Calculated properties

At the RPBE//rev-vdW-DF2 level, dissociation of adsorbed CH₂NH₂ into CHNH₂* and H* on Al-terminated NiAl(100) (remark: not checked against measurements) shows an energy change of the surface reaction, each species adsorbed on its own of 0.32 eV.

At the level of a mean-field microkinetic model on r2SCAN+rVV10//rev-vdW-DF2 (worse than guessing on published processes), thermal ALD of Mo2N on Mo/N-terminated β-Mo2N(001) from Mo(N(CH3)2)4, then H2, then NH3 (doses: 10 Pa for 2 s then 100 Pa for 10 s then 100 Pa for 10 s, with 5 s purges) (remark: this model missed its lab check; the model lacks some of a nitride's states, so a lack of growth may be false; the model has no sink for the precursor's carbon, so any that stays limits growth; saturation is unsure, as dense layers rebuild the surface; no growth of Mo2N; that may be false, as this functional puts deposition too far uphill) shows a net Mo loading per cycle at T = 100 °C of 0.00 atoms/nm² and a net N loading per cycle at T = 100 °C of 0.00 atoms/nm².

According to TASK, oxygen interstitial near the heterointerface of an amorphous HfO₂ film on amorphous In₂O₃ (at a depth of 0.3 Å in amorphous HfO₂ from interface 2, bonded to 1 Hf + 2 O for q = +2 and to 3 Hf for q = -2) (remark: one site in one model; includes a wider rearrangement of the stack; not converged with the cell's size; its depth differs with its charge; the same calculation in HSE06 missed its lab check) has a spacing of the (q/q−1) and (q+1/q) charge transition levels, U_eff = ε(q/q−1) − ε(q+1/q), at q = -1 of -0.46 eV.

At the RPBE//r2SCAN+rVV10 level, the reaction Si3H8(g) → Si2H5* + SiH3* (dissociative adsorption) at the two atoms of one dimer (bare Ge and bare Ge) on chlorine-passivated (2×1) reconstruction of the germanium (001) surface, outside the reaction site (periodic surface cell, 2.56 nm²) (remark: r2SCAN+rVV10 missed its lab check on barriers; one fragment hasn't reached its own site) shows an Ea from the adsorbed state of 0.81 eV.

According to r2SCAN molecular dynamics, the recoil ejection of F from the surface of initially bare Cu(111), then modified (added F: 9.1 per nm²) (kick along the outward normal to the F atom, which has 3 F-Cu bonds to the surface and is outermost, 0.66 nm² cell at 0 K) (remark: this method missed its lab check on differences between elements' cohesive energies; from the kinematics of one elastic head-on hit from behind, so not a sputtering threshold) has a He ion energy at which the maximum energy transfer equals the threshold recoil energy of 6.90 eV, a Ne ion energy at which the maximum energy transfer equals the threshold recoil energy of 3.97 eV, an Ar ion energy at which the maximum energy transfer equals the threshold recoil energy of 4.54 eV, a Kr ion energy at which the maximum energy transfer equals the threshold recoil energy of 6.58 eV, a Xe ion energy at which the maximum energy transfer equals the threshold recoil energy of 8.98 eV and an electron energy at which the maximum energy transfer T_max equals the threshold recoil energy of 33.3 keV.

According to r2SCAN meta-GGA, the 60 Zn atoms in a-GaZnO (Ga:Zn = 1:5) (melt-quench model no. 4, without defects) (remark: not checked against measurements; a learned potential made the glass) has a std dev of initial-state ΔBE(Zn 1s) over atomic sites of 0.31 eV, a lowest Zn 1s core-electron binding energy (CEBE) shift from the site average in the initial-state picture of -0.61 eV and a max. initial-state Zn 1s BE shift (vs. the mean of these Zn atoms) of 0.68 eV.

According to PBEsol on HSE06 geometries, Mg at the B position in hexagonal boron nitride (at the measured lattice, charge 0, spin 1/2, about C1 symmetry, nucleus: B with 3 N at 1.41 to 1.47 Å, 3.97 Å from the atom with the most spin) has an isotropic ¹¹B hyperfine coupling constant of 3.94 MHz, a dipolar hyperfine coupling T of ¹¹B (A∥ = a_iso + 2T) of 2.88 MHz, a CQ(¹¹B) of 3.36 MHz and a net spin within the atom's Voronoi cell of 0.010 electrons.

According to ωB97X-D3(BJ), the protonolysis reaction ReCl₅ + CH₃CH(CH₃)OH → Re(CH₃CH(CH₃)O)Cl₄ + HCl in the gas phase has a Re-O distance (new bond, first product) of 1.80 Å, a Mayer bond order of the first product's new rhenium–oxygen bond of 1.28, a Hirshfeld partial charge on the Re atom of the first product of 0.52 e, a length of the newly formed H–Cl bond in the second product of 1.28 Å and a MBO(H–Cl) for the new bond in the second product of 0.99.

According to B2GP-PLYP-D3(BJ)//ωB97X-D3(BJ), the gas-phase dissociative ionization e⁻ + WO2(OtBu)2 → WO(OtBu)2⁺ + O + 2 e⁻ (remark: not checked against measurements) has a thermochemical onset at 0 K of 13.82 eV.

At the r2SCAN meta-GGA level, an O atom (bonded to 3 Ga; 2.75 Å from the defect) at interstitial H (charge -1; as H on metal; nearest metals In at 1.9 Å, Ga at 1.9 Å, Zn at 2.0 Å, Ga at 3.1 Å and Ga at 3.3 Å) in amorphous In-Ga-Zn oxide (In:Ga:Zn = 1:3:2) (remark: such values missed their lab check; a learned potential made the glass; usually not the lowest form at this charge) shows a NQCC C_Q for ¹⁷O of 5.85 MHz and a quadrupolar asymmetry parameter ηQ of 0.39.

At the RPBE//rev-vdW-DF2 level, the reaction N2H4* → 2 NH2* on Ru(0001) precovered with 9.8 CO per nm² (1.02 nm² cell) (remark: not checked against measurements) shows an energy change of the surface reaction, each species adsorbed on its own of -1.04 eV.

At the HISS level, Fe at the Hf position in HfZrO₄ (hafnium zirconate) (space group Pc, no. 7) (total magnetization (μB): 6 for q = 0, 5 for q = -1) (remark: the same atoms are lower as another defect; the spin is unsure; such barriers missed their lab check, and real ones can be far lower) shows a Marcus barrier for electron capture in charge state 0 of 2.31 eV.

According to r2SCAN molecular dynamics, one impact of a neutral 50 eV Ar atom on bare MgO(100) (incident along the normal, on a line that passes 1.09 Å from O at the top and 1.11 Å from Mg at the top, slab at 0 K, depths below the host's highest atom, negative above it) (remark: one trajectory, not a mean) has a projectile dNN (t = 23.1 fs) of 1.54 Å, a projectile dNN (t = 32.2 fs) of 1.98 Å, a projectile dNN (t = 125.9 fs) of 2.05 Å, a projectile dNN (t = 169.5 fs) of 2.38 Å, a projectile dNN (t = 202.3 fs) of 3.14 Å and a projectile dNN (t = 234.2 fs) of 4.41 Å.

At the TASK level, H interstitial near the nitrided SiO₂–4H-SiC(112̄0) interface (0.2 Å into the 4H-SiC from interface 1, bonded to 1 N at charge +1, bonded to 1 Si at charge -1) (remark: one site in one model; the same calculation in HSE06 missed its lab check) shows an E(+1/-1) − EV in terms of the 4H-SiC valence band edge of 2.27 eV.

According to HSE06-D3(BJ)//r2SCAN+rVV10, the reaction Zr(CF3COO)* + 3 F* → ZrF3(CF3COO)(g) at the added Zr atom (originally bonded to 6 F) on β-ZrF₄(100) with one ZrF₄ adunit (1.54 nm^2 surface supercell) (remark: not checked against measurements) has a desorption energy of the etching product of 2.32 eV.

At the LAK on r2SCAN geometries level, an O atom (bonded to 2 In and 2 Zn; to 1 In and 2 Zn without the defect; 3.14 Å from the defect) at an O vacancy holding one H (charge -1; as H on metal; the missing O was bonded to 1 In, 1 Ga and 2 Zn; nearest metals Ga at 2.0 Å, Zn at 2.1 Å, Zn at 2.1 Å, In at 2.5 Å and Ga at 3.3 Å) in amorphous oxide with a metal composition of In:Ga:Zn = 3:1:2 (remark: such values missed their lab check; a learned potential made the glass; it may ionize in a larger cell; metals trap two of the electrons, and in HSE06 such forms are almost never as stable as charge +1) shows a NQCC C_Q for ¹⁷O of 2.74 MHz.

At the r2SCAN meta-GGA level, a native As interstitial in zinc blende gallium monoarsenide (spin state with total moment 1 μB for defect charge 0 and 0 μB for defect charge -1, metastable form of the defect at charge 0) shows a mass-weighted displacement ΔQ between charge states 0 and -1 of 7.65 amu^½ Å and a largest atomic displacement between the 0 and -1 charge states of 0.35 Å.

At the HSE06 on r2SCAN+rVV10 geometries level, antipolar o-Hf₀.₅Zr₀.₅O₂ (Pbca) with 1.56% anion-site C doping compensated by V_O on 1.56% of O sites (stress-free, Hf₁₆Zr₁₆CO₆₂ SQS supercell, one configuration) (remark: not checked against measurements) shows a ΔE vs. Pca2_1 of -6.6 meV per formula unit.

According to optB88-vdW//rev-vdW-DF2, the reaction Ir(C2H4)2(acac)* → Ir(C2H4)2* + acac* on Ir(211) precovered with 7.7 O per nm² (1.82 nm² cell, acac: acetylacetonate) (remark: the same calculation in rev-vdW-DF2 missed its lab check on clean surfaces' barriers; the barrier may be too high, as the path starts above the reactants' lowest state; only an estimate, as no saddle converged) has a forward barrier Ea,fwd, referenced to the adsorbed reactant of 1.89 eV, a transition-state energy relative to the gas-phase reactant of -0.54 eV and a coverage-induced shift of the transition-state energy from its clean-surface value, both relative to the gas phase of 2.64 eV.

According to r2SCAN on r2SCAN+rVV10 geometries, a surface Hf atom (bonded to 6 O, and to F of the adsorbate; 1.1 Å below the adsorbate-free surface's top heavy atom) beside reacted hexafluorobutadiene (turned into C4HF6 (with H from the slab, on Hf and O)) on (001)-oriented monoclinic HfO₂ after surface hydroxylation (7.6 × 10¹⁴ OH/cm² in bridging sites) (θ = 0.95 nm⁻²) (remark: other products may be lower) has a Bader charge on Hf in the ground state of 2.64 e and a final-state Bader charge of Hf, including the core-hole charge of 2.80 e.

At the HSE06 on r2SCAN+rVV10 geometries level, polar orthorhombic (Pca21) ZrO2 with Sc on 3.12% of the cation sites and Cl on 1.56% of the anion sites (stress-free, one quasi-random Zr31ScO63Cl cell) (remark: not checked against measurements) shows a calculated band gap (counting any defect levels) of 5.46 eV.

At the RPBE level, Lu2Ni2Al (space group Immm) (remark: not checked against measurements) shows a square of the intraband plasma energy along the a axis of 28.9 eV², a bb component of the squared intraband plasma frequency, (ħω_p,bb)² of 7.79 eV² and a cc component of the squared intraband plasma frequency, (ħω_p,cc)² of 15.8 eV².

At the r2SCAN+rVV10 level, the reaction SiH2(NEt2)2 → SiH2(NEt2)* + NEt2* (dissociative adsorption) on bare α-Al2O3(0001) (slab area 1.37 nm² per cell) (remark: the saddle may be that of another motion; charges from the smooth valence density) shows a summed Bader charge of the atoms from the gas phase at the TS of 0.04 e.

At the HSE06 hybrid DFT level, O on N's site in Si2N2O (space group Cmc21) (net spin 0 μB at charge +1 and 1 μB at charge 0) (remark: one charge is never the lowest (negative U)) shows a mass-weighted displacement ΔQ between charge states +1 and 0 of 5.35 amu^½ Å and a largest atomic displacement between the +1 and 0 charge states of 0.92 Å.